Within B3LYP-D4/C-PCM, TS3, aqueous H₂O₂ attack on the Zr-O bond of Zr(OH)₂F-OZr(OH)₃ (ZrO₂ cluster), O-O bond of H₂O₂ retained (3 further explicit waters, etchant at 1 mol/L, a path on which the metal first binds the new group; at this point: H transfer) is found to have a Zr-O distance (bond to the leaving group) of 1.993 Å and a magnitude of the imaginary frequency of 647 cm-1.